DFT results

intermetallic LaCoRhPt$_3$ (Imma); SevenNet-0 (machine-learned potential) (remark: not the ground state); polycrystalline shear wave velocity: 1.912 km/s; θ$_D$ from elastic constants: 244.4 K
aluminum arsenide(1 1 0) slab, 12.1 Å thick layer; PBEsol+D3(BJ); electron affinity (EA): 4.36 eV; vs experiment: AlAs (zincblende, F-43m): electron affinity = 3.5 eV (298 K)